Computed values

GGA-PBEsol gives NbBSi2 (space group R3m) a mean atomic volume of 13.6 Å³/atom.
r²SCAN predicts that SnSeS (space group Imma) (remark: doubtful: it includes the strain energy of another functional's geometry) has a SnS2–SnSe2 mixing energy (Fd-3m endmembers as reference) of 4.348 meV atom⁻¹.
PBE0@PBE gives the (010) facet of lanthanum yttrium oxide (LaYO3) (space group P21/m) (t_film = 5.7 Å) a theoretical VBM–CBM gap of 4.64 eV.
GGA-PBEsol gives Al substituting for C in SiCO4 (space group C2221) (1 in 4) a substitution energy E_sub of -2.96 eV.